Simulation summary

| crystal | space group | theory | absorption cross section per unit volume of a small sphere in water from 400 to 700 nm [μm²/μm³] | absorption cross section per unit volume of a small sphere in water from 700 to 1350 nm [μm²/μm³] |
|---|---|---|---|---|
| Ca₃Mg₉Zn₂ | Immm | r2SCAN meta-GGA | 20 | 2.7 |